formula & space group & theory & remark & highest Γ-point phonon frequency [1/cm] \\
\hline
VMo$_{5}$Al$_{2}$ & P$\bar{4}$m2 & PBEsol & without LO-TO splitting & 368 \\
Sr$_{2}$Ca$_{2}$P$_{2}$S & I4/mmm & PBEsol & without LO-TO splitting & 468 \\